Cd3AuP6 (P-1)
functional: PBE+D3
remark: doubtful: it includes the strain energy of another functional's geometry
formation energy from the elements: -0.04 eV/atom

Zn2Mg2SiGeO8 (Imm2, #44)
functional: SevenNet-0 (machine-learned potential)
formation energy from the elements: -2.16 eV/atom

HfSnO3 (R-3, #148)
functional: LDA
remark: doubtful: it includes the strain energy of another functional's geometry
formation energy from the elements: -2.86 eV/atom

AlGaInSb3 (Imm2, #44)
functional: PBEsol
formation energy from the elements: -0.09 eV/atom